Computed values

PBE+D3(BJ) run on Hf2SSe2Te (P3m1), P3m1 order with 30% unlike pairs finished: calculated E_gap = 0.0 eV
MACE-MPA-0 (machine-learned potential) run on SbNiO3 (R-3c) (remark: doubtful: it relaxed to a cell whose proportions differ from the given one's by over 8%; without LO-TO splitting) finished: top zone-centre optical mode = 561 1/cm
GGA-PBEsol run on CuMnAs (Pmm2) finished: cell volume per atom = 14 Å³/atom
PBE+D3(BJ) run on Ga2SeS (P-3m1) finished: cell volume per atom = 23 Å³/atom
r2SCAN+rVV10 run on CoFePtNi (Pmmm) (remark: doubtful: it includes the strain energy of another functional's geometry) finished: ΔH_f = -0.2 eV per atom
GGA-PBE run on Zr6Co16Ga6Al (Fm-3m) finished: length of lattice vector a = 11.65 Å
GGA-PBE run on Na3TaNb2O9 (P-3m1), at 15 GPa finished: cell volume per atom = 12 Å³/atom
GGA-PBE run on V2Se5 (Pbam), at 10 GPa finished: magnetic moment per atom = 0.2 μB/atom
PET-OMat-S (machine-learned potential) run on Cd3InPAs2 (P-6m2) finished: cell volume per atom = 26 Å³/atom
WC run on CaPbHf2O6 (P4/mmm) finished: calculated E_g^dir = 3.044 eV
RPBE run on VOTe (Pmn21) finished: magnetic moment per atom = 0.6 μB/atom
GGA-PBEsol run on Hf4ZrC5 (R-3m), +1% biaxial strain in the (0001) plane finished: N(E) within ~0.2 eV of E_F = 0.147 states/eV per atom
r²SCAN run on TaWN2 (P4/mmm), on the lattice of TaNbN2 finished: N(E) within ~0.2 eV of E_F = 0.528 states/eV per atom
GGA-PBEsol run on HfWN2 (P-6m2) finished: cell volume per atom = 11 Å³/atom
MS2 run on GeSi2 (C2/m) finished: calculated E_g^dir = 1.478 eV
GGA-PBEsol run on quartz (SiO2) (P3221), +1.5% uniaxial strain along [1-100] finished: ε_s = 5 [experiment: unstrained SiO2 (quartz, P3121): static permittivity = 4.5 (approximate)]